Computed values

crystal, space group, system, method, remark, result, expt.
magnesium germanium nitride(11-20) surface, P3m1, film thickness 9.7 Å, DFT (PBE), -, mean nearest-neighbor separation 1.870 angstrom; z_max − z_min of the slab's atomic positions 8.598 angstrom; shortest nearest-neighbor distance 1.741 angstrom, -
SiS2, P42/nmc, "sheet, 2 layers", PBE+D3(BJ), doubtful, m_h* (harmonic average over directions) 0.619 mₑ, -
SrAuSi3, I4mm, -, r2SCAN+D3(BJ), doubtful: it includes the strain energy of another functional's geometry, heat of formation -0.40 eV per atom, -
copper niobium oxide (CuNbO3), R-3c, "Ti_Nb center, substitution level 1/8", DFT (PBEsol), -, a-axis length 5.146 angstrom; c 14.13 angstrom; mean dopant-site bond length (CN = 6) 1.982 angstrom; per-atom volume change ΔV/V_0 -0.950 %, -
cubic magnesium germanide, -, -, DFT (PBEsol), -, volume per atom 21.5 Å³/atom, -
TiGeSi, Fdd2, "Ga substituting for Si, 1 in 12", DFT (PBEsol), -, a-axis length 4.883 angstrom; lattice constant b 8.640 angstrom; c 8.370 angstrom; mean dopant-site bond length (CN = 10) 2.734 angstrom; per-atom volume change ΔV/V_0 0.620 %, -
ordered ZnS0.5Te0.5, R3m, -, DFT (PBE), -, a-axis length 4.111 angstrom; c 20.15 angstrom; density 4.905 g/cm³; mean nearest-neighbor separation 2.438 angstrom; shortest nearest-neighbor distance 2.346 angstrom, -
AlB2N3, Cm, "neutral V_N center (next to 2 B), 30-site supercell, all Δμ = 0 relative to the elemental phases", DFT (LDA), doubtful: it includes the strain energy of another functional's geometry, E_form 6.13 eV, -
Ti2NiSn, Ama2, "(100) surface, 6.8 Å film", DFT (PBE), doubtful, total DOS at the Fermi energy 1.243 states/eV per atom, -
sodium iron cadmium arsenide (Na2FeCdAs2), P-4m2, -, DFT (PBEsol), -, density of states within about 0.4 eV of the Fermi energy 0.665 states/eV per atom; DOS spin polarization near E_F -64.23 %; max. atomic spin moment m_s 2.907 μ_B, -
tin zinc oxide (Sn7ZnO8), Cm, "two-dimensional structure, 2L", SevenNet-0+D3(BJ) (machine-learned potential), -, energy of cleavage 0.42 J/m², -
ZnS, R3m, "neutral S vacancy (site 4 of 4), 32-atom cell", DFT (PBEsol), -, average outward displacement of the defect's nearest neighbors -0.222 angstrom; maximum host-atom displacement 0.545 angstrom, -
Zn2PBr, R3m, -, DFT (LDA), doubtful, G_Hill 14.51 GPa; polycrystalline Young's modulus (Hill) 39.11 GPa; elastic stiffness constant C11 98.94 GPa; elastic stiffness constant C12 65.16 GPa; elastic stiffness constant C13 14.96 GPa; elastic stiffness constant C33 48.32 GPa, -
hafnium molybdenum nitride (HfMoN2), P-6, -, DFT (r2SCAN), doubtful: it includes the strain energy of another functional's geometry, heat of formation -1.24 eV per atom, -
Zr2Hf2C3N, R-3m, "neutral V_Zr center, supercell size: 32 atoms", DFT (PBEsol), -, density of states within about 0.4 eV of the Fermi energy 0.264 states/eV per atom, -
LiCaAlF6, P312, -, DFT (PBEsol), -, a-axis length 4.997 angstrom; c 4.826 angstrom; density 2.992 g/cm³; mean nearest-neighbor separation 1.888 angstrom; shortest nearest-neighbor distance 1.817 angstrom, "LiCaAlF6 (colquiriite, P-31c): density 2.95 g/cm³ (calculated from X-ray cell)"
HfTiCN, P4/mmm, "neutral H_i center, 32-site supercell, all Δμ = 0 relative to the elemental phases", SCAN, doubtful: it includes the strain energy of another functional's geometry, E_form 1.64 eV, -
intermetallic MgZrRuIn(110) surface, P4mm, film thickness 11.6 Å, DFT (PBE), -, density of states within about 0.2 eV of the Fermi energy 0.705 states/eV per atom, -
SnSi7, Cm, -, DFT (PBEsol), -, volume per atom 21.6 Å³/atom, -
Si2GeSn, R3m, "Mg substituting for Sn, 1 in 7", DFT (LDA), -, computed HOMO-LUMO gap 0.000 eV, -
L10 CuAu(110) surface, P4/mmm, film thickness 16.0 Å, DFT (PBEsol), -, mean nearest-neighbor separation 2.667 angstrom; z_max − z_min of the slab's atomic positions 14.10 angstrom; shortest nearest-neighbor distance 2.637 angstrom, -
niobium tungsten telluride (NbWTe4), Pmn21, -, DFT (r2SCAN), -, density of states within about 0.4 eV of the Fermi energy 0.349 states/eV per atom, -
CsCl-type cobalt monosilicide, -, -, DFT (PBEsol), -, heat of formation -0.50 eV per atom, "CoSi (FeSi type, P213): formation enthalpy -24 kcal/mol, or -0.52 eV/atom"
GeSb2Se2Te2, R3m, -, PBE+D2, doubtful: the gap is so narrow that the bands may be inverted, m_h* (harmonic average over directions) 0.738 mₑ, -
silver, -, "(0001)-oriented slab, thickness ≈ 14 Å, In substituted for the outermost Ag", DFT (PBE), -, computed VBM–CBM gap 0.00 eV, -
Te2S, C2, -, PBE+D3(BJ), doubtful, effective mass of electrons 0.20 mₑ, -
ordered Hf0.5Ti0.5O2(100) surface, Pmn21, film thickness 5.9 Å, DFT (PBE), -, surface energy σ 0.32 J/m², -
ordered In0.25Ga0.75As, Cm, -, DFT (PBEsol), -, a-axis length 15.18 angstrom; lattice constant b 4.080 angstrom; c 7.068 angstrom; density 5.340 g/cm³; mean nearest-neighbor separation 2.482 angstrom; conventional-cell β 117.6 deg, -
ordered Mg0.5Zn0.5Al2O4, F-43m, "neutral O_i center, supercell size: 28 atoms", HSE06@PBE, -, computed largest gap near E_F 5.638 eV; computed HOMO-LUMO gap 5.638 eV, -
intermetallic PdAg3, Pnnm, -, DFT (PBE), -, density of states within about 0.2 eV of the Fermi energy 0.353 states/eV per atom, -
2H-tungsten diselenide, -, "neutral V_Se center, +0.8% biaxial strain in the (0001) plane, 24-atom supercell", PBE+D3(BJ), -, computed largest gap near E_F 0.462 eV; computed HOMO-LUMO gap 0.462 eV, WSe2 (P63/mmc): band gap 1.2 eV (n-type)
germanium-I(111) surface, -, 9.8 Å layer with hydrogen surface passivation, DFT (r2SCAN), -, E_vac − E_CBM 3.83 eV, -